Computed values

Calculations on the reaction RuCp2* + O* → Ru(Cp)* + cyclo[CH(O)CHCHCHCH]* on Ru(10-11) with r2SCAN+rVV10//rev-vdW-DF2 (remark: this method puts whole depositions too far uphill) yield a reaction energy with each species adsorbed separately of -1.87 eV.